## Pd5Ag, (010) film, about 12 Å thick, with Pt for the outermost Pd
DFT-HSE06 results
E_vac − EF: 5.91 eV

## Sr2Au3Al6 (10-10) surface (P-62m), 20.6 Å film
DFT-r2SCAN results
E_vac − EF: 3.15 eV

## Rb2LiAs (010) surface (Cmcm), 12.3 Å film
DFT-r2SCAN results
remark: doubtful
E_vac − EF: 2.54 eV

## TaRu6Ga5 (010) surface (Cmmm), 19.2 Å film
DFT-r2SCAN results
E_vac − EF: 4.68 eV

## VMoN (100) surface (P4/nmm), 5.8 Å film
DFT-r2SCAN results
E_vac − EF: 3.93 eV

## Heusler ScPd2In (110) surface (Fm-3m), 9.2 Å film
HISS results
E_vac − EF: 4.07 eV

## gamma-ZrH (101) surface, 10.8 Å film
DFT-r2SCAN results
E_vac − EF: 3.91 eV

## MnB (100) surface (Cmcm), 7.3 Å film
DFT-r2SCAN results
E_vac − EF: 4.10 eV

## CdBiSb (11-20) surface (P3m1), 12.8 Å film
DFT (LDA) results
E_vac − EF: 4.52 eV

## Ba3Ag5, (110)-oriented slab, about 9 Å thick, with La for the outermost Ba
DFT-PBEsol results
E_vac − EF: 2.99 eV

## VGaO2 (R-3m), (11-20) surface, 8.3 Å film
r2SCAN+rVV10 results
E_vac − EF: 3.95 eV

## RuN2 (001) surface (Pnnm), 6.7 Å film
WC results
E_vac − EF: 3.92 eV